Calculated properties

When the (10-10) facet of GaNi2La (R-3m) (12.0 Å thick) is calculated with HSE06, the work function is 3.6 eV.

When the (0001) facet of BiAs3 (R-3m) (3.7 Å thick) is calculated with PBEsol, the ionization energy is 5.2 eV.

When SrAgCrSe3 (P21/m) is calculated with TPSS (remark: doubtful: it includes the strain energy of another functional's geometry), the formation energy is -0.9 eV/atom.

We ran MACE-MPA-0 (machine-learned potential) on copper-site lead in SnCuScS3 (P2_1/m) (site fraction 1/6) (remark: doubtful: a label or description may not fit the structure that was computed) and found that its substitution energy is 1.3 eV.